DFT-r2SCAN predicts that monoclinic yttrium iridium silicide Y3Ir2Si4 (#12) has a heat of formation of -1.01 eV per atom. DFT-r2SCAN predicts that Ba7Au4O (C2/m) has a heat of formation of -0.92 eV per atom.